## MgO (Fm-3m, #225), substitutional Na impurity at the Mg site next to an O monovacancy, lowest formation energy configuration for each q
HSE06 hybrid DFT results
remark: the supercell may bias an open shell's anisotropy; not checked against measurements
P$_{min}$ (q = 0), lowest principal value of the elastic dipole tensor P$_{ij}$ (P > 0 for expansion): 4.0 eV
P$_{2}$ (q = 0), elastic dipole tensor eigenvalue with P$_{1}$ ≤ P$_{2}$ ≤ P$_{3}$ (positive for expansion): 7.6 eV
P$_{1}$ in the 0 charge state (elastic dipole principal values ordered P$_{1}$ ≥ P$_{2}$ ≥ P$_{3}$, positive for dilatation of the crystal): 7.6 eV

## additional lithium atom in the amorphous Ta$_{4}$N$_{5}$ matrix, relaxation started from the biggest holes in the network, averaged over sites
PBEsol on r2SCAN geometries results
remark: the same calculation in r2SCAN missed its lab check; a learned potential made the glass; the glass settled further at some sites; single hops understate the barrier to diffusion
lowest single-hop migration barrier: 1.11 eV
transition-state solution energy for the easiest hop, relative to bulk lithium: -0.07 eV

## the aqueous oxidation of the Si-H bond of SiH-H on an edge of a ten-atom cage cut from silicon and capped with H, as on a (100) face (a cluster model of silicon) by HO2⁻, 3 further explicit waters, etchant at 1 mol/L, multistep oxidation
ωB97M-V/SMD//B3LYP-D4 results
remark: this method missed its lab check
E$_{elec}$(RC) rel. to isolated reactants: -32.9 kJ mol⁻¹
electronic energy of the Si–O bond-forming first transition state with respect to the separated reactants: -22.4 kJ mol⁻¹
relative electronic energy of the adduct intermediate (separated reactants set to zero): -49.2 kJ mol⁻¹
electronic energy of the product complex relative to the isolated reactants: -481.8 kJ mol⁻¹

## alpha-quartz SiO$_{2}$ (P3$_{2}$21, #154), H in an interstitial position next to H in an interstitial position, lowest formation energy configuration for each q
r2SCAN meta-GGA results
remark: not checked against measurements
relaxation volume in charge state 0: 15.8 Å^3
slope of the defect formation energy versus biaxial strain in the (001) plane (tensile positive) for charge state 0: -69 meV/%
lowest slope of formation energy vs. tensile strain among defect orientations, uniaxial stress along [100], charge 0: -40 meV/%
highest slope of formation energy vs. tensile strain among defect orientations, uniaxial stress along [100], charge 0: -23 meV/%

## amorphous InGaZnO$_{4}$ (a-InGaZnO$_{4}$), O atom (bonded to 1 In, 1 Ga and 1 Zn at 1.79 to 2.16 Å), defect-free, melt-quenched sample 5
LAK on r2SCAN geometries results
remark: such values missed their lab check; a learned potential made the glass
nuclear quadrupole coupling constant C_Q of ¹⁷O: 4.50 MHz

## Si(100) slab with HCl uptake of 1.7 molecules per square nanometre, built from the bare p(2×2) surface with buckled dimers, A = 1.18 nm² per surface cell
r2SCAN+rVV10 results
remark: this method missed its lab check on level shifts
change in vacuum level on surface modification, aligned to the potential in the slab interior: 0.15 eV

## gaseous LaCl3(NHMe2)⁺, doublet, in loosely held pieces, cation of: trichloro(dimethylamine)lanthanum
ωB97X-D3(BJ) results
shortest La–Cl distance: 2.562 Å
La–N distance: 4.006 Å

## HfSiO$_{4}$/Si(001), O atom (bonded to 2 Si at 1.63 to 1.64 Å with an angle of 145°; 4.1 Å from the defect's centre; 0.1 Å into the Si from the interface) at a Si dangling bond (backed by three Si) (charge +1; 1.0 Å into the Si from the interface) in a stack
PBEsol ΔSCF on HSE06 geometries results
remark: atoms' shifts narrowly missed their lab check; one small model of the interface; a final state kept from drawing electrons into an empty level
ΔBE (O 1s, same atom, with defect minus without): 0.33 eV
initial-state component of the O 1s CLS vs. the same atom in the defect-free cell: 0.36 eV
contribution of final-state screening to the oxygen 1s XPS shift compared with the same atom without the defect: -0.03 eV

## PF$_{2}$–NiSi(010) adsorption system (nickel/silicon surface termination, Miller indices in the b < a < c setting)
r2SCAN+rVV10//rev-vdW-DF2 results
remark: the same calculation in rev-vdW-DF2 missed its lab check
formation energy relative to HF(g), PH$_{3}$(g) and H$_{2}$(g): -2.13 eV

## the reaction C2H5* → CH3* + CH2* on Rh(211)
rev-vdW-DF2 results
remark: this method missed its lab check
activation barrier relative to the adsorbed reactant: 0.97 eV

## a regular Al-O bond near the interface of amorphous Al2O3 on amorphous In3GaZn2O8, 2.8 Å into the amorphous Al2O3 from interface 2, total charge 0, reaction: Al-O + H2O → Al-OH + H-O
r2SCAN+rVV10 results
remark: one path at one site in one model; the bonds that change differ from those named; may include a change elsewhere in the stack; not checked against measurements
IS energy referenced to the separated reactants, neutral site and gas-phase H$_{2}$O: -0.40 eV
E$_{TS}$ relative to neutral site + H$_{2}$O(g): 0.12 eV
energy of the reaction-path end point relative to the neutral site and H$_{2}$O at infinite separation: -0.06 eV

## SiO$_{2}$ film on a relaxed Si$_{0.5}$Ge$_{0.5}$(001) substrate, Ge atom (bonded to 2 Si at 2.39 to 2.46 Å and 1 Ge at 2.53 Å; 0.0 Å from the defect's centre; 0.3 Å into the Si0.5Ge0.5 from the interface) at a Ge dangling bond (backed by two Si and one Ge) (charge -1; 0.3 Å into the Si0.5Ge0.5 from the interface) in a stack
r2SCAN ΔSCF on HSE06 geometries results
remark: atoms' shifts narrowly missed their lab check; one small model of the interface; the alloy is an ordered stand-in
ΔE$_{B}$(Ge 2p) with respect to the mean E$_{B}$ inside the Si$_{0.5}$Ge$_{0.5}$ without the defect: -1.24 eV

## W adatom on free-standing single-layer 1H-MoS$_{2}$ under 4% biaxial tensile strain, with one S vacancy in the top face and one in the bottom face as close as possible
rev-vdW-DF2 on r2SCAN+rVV10 geometries results
remark: the same calculation in r2SCAN+rVV10 missed its lab check
binding energy at the most stable site, relative to the free atom (positive = bound): 6.82 eV
penetration transition-state energy vs. free atom: -5.02 eV
energy change from an adatom on the pristine sheet to the most stable site: -1.47 eV
energy change from an adatom on the pristine sheet to the transition state for crossing the sheet: 0.33 eV

## hydroxylated monoclinic HfO$_{2}$(-111) surface (2.3 terminal OH/nm², 2.3 bridging OH/nm²), N atom (in C9H24HfN3; bonded to 2 C and Hf) of the adsorbed product of the step O-H* + Hf(NEtMe)4 → O-Hf(NEtMe)3* + HNEtMe, surface concentration Γ = 0.76 nm⁻²
PBEsol ΔSCF on r2SCAN+rVV10 geometries results
remark: its lab check passed, but had no case like this; the product may have lower forms
N 1s binding energy (referenced to the vacuum level of the adsorbate-free surface, calibrated to one measured line): 402.73 eV

## reaction TaN* → Ta* + N* on N-terminated ε-TaN(10-11)
harmonic transition-state theory on RPBE//rev-vdW-DF2 results
remark: the barrier may be far too high, as the path may not begin at the reactant's lowest pose
log10(k$_{1}$/s⁻¹), forward step, T = 200 °C: -5.7
log10(k$_{1}$/s⁻¹), forward step, T = 300 °C: -2.4
log10(k$_{1}$/s⁻¹), forward step, T = 400 °C: -0.1
log₁₀(k_−1/s⁻¹), reverse step, per site with θ = 1 for each reacting adsorbate, T = 300 °C: 8.7

## Si2=N• dangling bond near the Si$_{2}$N$_{2}$O/Si(001) interface, 0.9 Å into the amorphous Si2N2O from interface 1, total charge 0, reaction: N-H → bare N + H in a nearby bond
r2SCAN + harmonic transition-state theory results
remark: one path at one site in one model; the bonds that change differ from those named; only H's modes are counted; no tunnelling; not checked against measurements
k$_{f}$,H/k$_{f}$,D at 125 °C: 3.9
k$_{f}$,H/k$_{f}$,D at 400 °C: 2.4
reverse-rate isotope ratio, H over D, at T = 125 °C: 1.9
reverse-rate isotope ratio, H over D, at T = 400 °C: 1.6

## cleavage of the SiH$_{2}$–O bond in gas-phase Si(O)H$_{2}$
r2SCAN-D4//ωB97X-D3(BJ) results
remark: not checked against measurements
bond cleavage energy at 0 K: 6.44 eV

## isolated Cu atom dissolved in low-density a-SiO$_{2}$, in the 0 charge state, mean over the most stable site of each cell
r2SCAN+rVV10 on r2SCAN geometries results
remark: not checked against measurements; the glass is a bond-switching model
solution energy relative to bulk Cu: 3.57 eV
solution energy with a gas-phase Cu atom as reference: -0.56 eV

## a free-standing (01-12) film of 8 cation layers cut from α (corundum, R-3c) Al2O3, indexed on a 4.8 × 4.8 × 13.0 Å cell, with 2 HF taken up on each face per 24 Å² cell
one-shot HSE06 on r2SCAN+rVV10 orbitals and geometries results
remark: this method missed its lab check; sensitive to the arrangement of H; the k-mesh can miss a band edge
depth of the bulk valence band maximum below the average of the two surface vacuum levels: 10.66 eV

## Si$_{36}$N$_{22}$C$_{28}$H$_{54}$ model of a-SiCN:H at 39 at% H, reaction Si-CH3 + NH3 → Si-NH2 + CH4 of one molecule with one Si-CH3 bond, a single 1.87 Å bond, picked for its low TS energy, between the attacked Si (bound to 2 N, 2 C) and the leaving C (bound to 3 H, 1 Si, angles to the bond 109°, 110°, 114°)
r2SCAN on r2SCAN+rVV10 geometries results
remark: barely checked against measurements; the glass is a bond-switching model; probably about 0.2 eV too low, to judge by coupled cluster on molecules
ΔE‡ (relative to the separated gas molecule and glass): 1.77 eV
activation energy relative to the molecule's lowest-energy state next to the bond: 1.84 eV

## complexation equilibrium [Co(H$_{2}$O)$_{6}$]²⁺ + I⁻ ⇌ [CoI(H$_{2}$O)$_{5}$]⁺ + H$_{2}$O in water
ωB97M-V/SMD//B3LYP-D4 with 12 explicit outer waters results
remark: this method missed its lab check; the method's mean absolute error on like measurements is 1.8 log units
log10 of the complex formation constant at 25 °C: -1.2
Δ$_{r}$G° at 25 °C: 6.6 kJ mol⁻¹

## one H$_{2}$O on free-standing 1L h-BN with a ring hexavacancy (6 edge atoms, one H each), TS geometry for crossing the membrane
r2SCAN+rVV10 results
hole enlargement (displacement away from the guest in the sheet plane, averaged over the nearest atoms): -0.01 Å
maximal single-atom displacement in the host sheet: 1.51 Å
energy penalty for distortion of the host sheet: 0.56 eV
total magnetization: 0.00 Bohr magnetons

## isolated system of one neutral neon atom and one neutral niobium atom, lowest state found, head-on (180° c.m. scattering), c.m. energies
scalar-relativistic MP2 results
remark: not checked against measurements
closest-approach distance at 1 eV: 1.960 Å
closest-approach distance at 3 eV: 1.727 Å
closest-approach distance at 10 eV: 1.463 Å
closest-approach distance at 30 eV: 1.199 Å
closest-approach distance at 100 eV: 0.903 Å
closest-approach distance at 300 eV: 0.679 Å

## layered perovskite Sr$_{3}$Ti$_{2}$O$_{7}$ (Ruddlesden-Popper) with 2 La in place of Sr and 2 Sc in place of Ti for every 2 formula units, lowest arrangement found, stress-free, space group P-1, the ideal Ruddlesden-Popper cell's axes a ≤ b
DFT-LDA results
remark: the same calculation in PBEsol on the r2SCAN+rVV10 structure missed its lab check
ε$_{∞}$,aa: 4.98
ε$_{∞}$ (E ∥ b): 5.04
ε$_{∞}$ (E ∥ c): 4.97